DFT results

Calculations on Pb7Se3Te4 (#166) (R-3m chemical order, 29% hetero-pairs) with GFN1-xTB (tight binding) yield a ΔE relative to the R3m configuration of -0.104 meV atom⁻¹.